Relaxed structures from a DFT study of these cases:
- interstitial N in YSi (Cmcm)
- interstitial N next to a vacancy of Y in YSi (Cmcm)
- off-center N on Si's site in YSi (Cmcm)

They can include metastable forms and reference structures, such as a clean host or a free molecule. Learned potentials proposed many of the starting structures, and made any amorphous part.

A periodic cell (NSi95Y96), relaxed in r2SCAN:
192
Lattice="17.1315 0 0 -8.5658 10.5646 -11.5273 -8.5658 10.5646 11.5273" pbc="T T T"
Si -6.492 11.366 -10.613
Si -2.141 11.362 -10.588
Si 2.209 11.366 -10.613
Si 6.424 11.287 -10.531
Si -6.436 9.774 -8.658
Si -2.141 9.771 -8.667
Si 2.153 9.774 -8.658
Y -4.303 12.044 -8.676
Y 0.02 12.044 -8.676
Si 6.424 9.748 -8.589
Y -8.575 12.049 -8.647
Y 4.292 12.049 -8.647
Y -4.284 9.088 -6.737
Y 0.001 9.088 -6.737
Y 4.276 9.075 -6.71
Y 8.573 9.075 -6.71
Si -6.429 11.362 -6.732
Si -2.141 11.366 -6.749
Si 2.147 11.362 -6.732
Si 6.424 11.357 -6.712
Y -10.707 14.364 -6.726
Y -6.428 14.359 -6.729
Y -2.141 14.35 -6.744
Y 2.145 14.359 -6.729
Si -0.004 4.519 -4.803
Si 4.272 4.476 -4.798
Si 8.577 4.476 -4.798
Si 12.852 4.519 -4.803
Y -2.141 6.802 -4.817
Y 2.143 6.774 -4.806
Y 6.424 6.759 -4.8
Y 10.705 6.774 -4.806
Si -6.423 9.773 -4.805
Si -2.141 9.783 -4.817
Si 2.14 9.773 -4.805
Si 6.424 9.773 -4.798
Y -4.283 12.046 -4.812
Y 0 12.046 -4.812
Y -8.565 12.051 -4.799
Y 4.282 12.051 -4.799
Si -4.285 15.031 -4.812
Si 0.002 15.031 -4.812
Si -8.563 15.054 -4.803
Si 4.28 15.054 -4.803
Y 2.12 3.806 -2.882
Y 6.424 3.79 -2.882
Y 10.729 3.806 -2.882
Y -2.141 3.952 -2.893
Si -4.299 6.145 -2.883
Si 0.016 6.145 -2.883
Si 4.28 6.075 -2.882
Si 8.568 6.075 -2.882
Y -4.28 9.102 -2.882
Y -0.003 9.102 -2.882
Y 4.282 9.081 -2.882
Y 8.567 9.081 -2.882
Si -6.424 11.365 -2.882
Si -2.141 11.368 -2.882
Si 2.141 11.365 -2.882
Si 6.424 11.356 -2.882
Y -2.141 14.345 -2.882
Y -10.707 14.365 -2.883
Y -6.425 14.356 -2.882
Y 2.142 14.356 -2.882
Si -12.855 16.648 -2.882
Si -8.56 16.648 -2.882
Si -4.28 16.617 -2.883
Si -0.003 16.617 -2.883
Y -0.323 1.495 -1.167
Y 13.172 1.495 -1.167
Y 4.259 1.477 -0.974
Y 8.589 1.477 -0.974
Si -0.007 4.524 -0.963
Si 4.271 4.475 -0.966
Si 8.577 4.475 -0.966
Si 12.855 4.524 -0.963
Y 2.143 6.774 -0.958
Y 6.424 6.759 -0.964
Y 10.706 6.774 -0.958
Si -6.423 9.772 -0.958
Si 2.14 9.772 -0.958
Si 6.424 9.773 -0.966
Y -4.283 12.045 -0.951
Y 0 12.045 -0.951
Y -8.565 12.051 -0.965
Y 4.282 12.051 -0.965
Si -4.285 15.03 -0.952
Si 0.003 15.03 -0.952
Si -8.563 15.053 -0.961
Si 4.28 15.053 -0.961
Y -10.707 17.333 -0.963
Y -6.41 17.327 -0.959
Y 2.128 17.327 -0.959
Y -2.141 6.803 -0.946
Si -2.141 9.783 -0.947
Y -2.141 17.276 -0.942
Si -2.141 20.194 -0.869
Y 2.113 3.787 0.94
Y 6.424 3.789 0.945
Y 10.736 3.787 0.94
Y 4.277 9.075 0.947
Y 8.572 9.075 0.947
Si 6.424 11.355 0.949
Y -12.868 19.652 0.941
Y -8.546 19.652 0.941
Y -2.141 3.816 1
Si -4.277 6.086 0.968
Si -0.005 6.086 0.968
Si 4.277 6.067 0.952
Si 8.572 6.067 0.952
Y -4.284 9.088 0.974
Y 0.002 9.088 0.974
Si -6.43 11.362 0.969
Si -2.141 11.365 0.986
Si 2.147 11.362 0.969
Y -2.141 14.349 0.981
Y -10.707 14.363 0.962
Y -6.428 14.357 0.966
Y 2.145 14.357 0.966
Si -4.285 16.623 0.978
Si 0.002 16.623 0.978
Si -12.852 16.652 0.954
Si -8.562 16.652 0.954
Y -4.27 19.627 0.973
Y -0.013 19.627 0.973
Y 6.424 6.745 2.85
Si 6.424 9.747 2.829
Si -0.002 4.491 2.884
Si 4.272 4.473 2.865
Si 8.577 4.473 2.865
Si 12.85 4.491 2.884
Y -2.141 6.778 2.899
Y 2.142 6.763 2.877
Y 10.707 6.763 2.877
Si -6.437 9.774 2.895
Si -2.141 9.771 2.904
Si 2.154 9.774 2.895
Y -8.576 12.048 2.883
Y -4.302 12.043 2.912
Y 0.019 12.043 2.912
Y 4.293 12.048 2.883
Si -4.293 15.037 2.898
Si 0.01 15.037 2.898
Si -8.567 15.056 2.879
Si 4.284 15.056 2.879
Y -10.707 17.341 2.866
Y -6.425 17.328 2.887
Y -2.141 17.309 2.915
Y 2.142 17.328 2.887
Si -4.287 6.089 4.809
Si 0.004 6.089 4.809
Si 4.281 6.061 4.787
Si 8.568 6.061 4.787
Y -4.302 9.088 4.822
Y 0.019 9.088 4.822
Y 4.301 9.065 4.792
Y 8.548 9.065 4.792
Si 6.424 11.302 4.775
Si -6.49 11.369 4.849
Si -2.141 11.362 4.825
Si 2.207 11.369 4.849
Y -10.707 14.377 4.769
Y -6.452 14.352 4.822
Y -2.141 14.353 4.819
Y 2.169 14.352 4.822
Si -4.289 16.631 4.811
Si 0.006 16.631 4.811
Si -12.843 16.65 4.795
Si -8.572 16.65 4.795
Y 6.424 6.72 6.705
Y -2.141 6.769 6.726
Y 2.155 6.763 6.723
Y 10.693 6.763 6.723
Si 6.424 9.662 6.651
Si -6.474 9.772 6.733
Si -2.141 9.765 6.737
Si 2.191 9.772 6.733
Y -4.308 12.042 6.739
Y 0.025 12.042 6.739
Y -8.852 12.058 6.907
Y 4.569 12.058 6.907
Y 4.333 9.021 8.645
Y 8.516 9.021 8.645
Y -4.316 9.089 8.646
Y 0.033 9.089 8.646
Si -6.544 11.366 8.648
Si -2.141 11.36 8.646
Si 2.261 11.366 8.648
N 6.424 12.362 8.731
Si -6.473 9.768 10.558
Si -2.141 9.765 10.555
Si 2.191 9.768 10.558
